Simulation summary

Within optB88-vdW, β-PbO (Pbcm) (started as Pca21) is found to have an energy relative to the Pbcm structure of 0.030 meV/atom.